Fluorine substituting for oxygen neighboring carbon substituting for silicon (F(O)–C(Si)) in alpha-quartz SiO2 (space group P3_221, No. 154) (charge -1, atom: C with 3 O at 1.41 to 1.46 Å and 1 Si at 2.15 Å, part of the defect) was studied in r²SCAN, where its ground-state partial charge on carbon from Bader analysis equals 1.15 e.